- Zr3Sn, (001) film, about 10 Å thick: MGGAC calculated bandgap energy 0.00 eV
- Ti2WGe2 [P4/mbm, no. 127], (100)-oriented surface, film 13.2 angstroms in thickness: HSE calculated bandgap energy 0.00 eV
- MgRhIn2 [Cmcm, no. 63]: DFT-LDA calculated bandgap energy 0.00 eV
- Cu2CdSnSSe3 [Cm]: v2-sregTM (remark: doubtful: the gap is so narrow that the bands may be crossed or inverted) calculated bandgap energy 0.03 eV
- PdAu2Sn2 [C2/c, no. 15], (001)-oriented surface, film 6.6 angstroms in thickness: HISS calculated bandgap energy 0.00 eV
- MgMnF4 [C2/c]: HSE calculated bandgap energy 5.26 eV
- CaNi2In2 [C2/m, no. 12], (010)-oriented surface, film 9.9 angstroms in thickness: r²SCAN calculated bandgap energy 0.00 eV
- Y2Ni2Cu3 [C2/m, no. 12], (100)-oriented surface, film 8.8 angstroms in thickness: HISS calculated bandgap energy 0.00 eV
- Pb2SnS2Te [P-3m1, no. 164], (10-10)-oriented surface, film 14.8 angstroms in thickness: r²SCAN calculated bandgap energy 1.16 eV
- YSc4 [I4/mmm, no. 139]: HISS calculated bandgap energy 0.00 eV
- Zr2Mo2C3 [R3m, no. 160], (11-20)-oriented surface, film 7.9 angstroms in thickness: r2SCAN+SOC calculated bandgap energy 0.00 eV
- SrIrRh2Ga4 [R-3m, no. 166], (10-10)-oriented surface, film 6.1 angstroms in thickness: HISS calculated bandgap energy 0.00 eV
- ScHf2Zr3N6 [C2/m, no. 12], (010)-oriented surface, film 14.4 angstroms in thickness: GGA-PBEsol calculated bandgap energy 0.00 eV
- BaAl2Sn2 [P4/nmm]: HSE calculated bandgap energy 0.00 eV
- CsIBr2 [R-3m], (10-10) surface, 3.7 Å film: HSE12 (remark: doubtful: a label or description may not fit the structure that was computed) calculated bandgap energy 4.06 eV
- K2HgSnTe4 [I-42m, no. 121]: GW (G₀W₀@HSE06) calculated bandgap energy 1.66 eV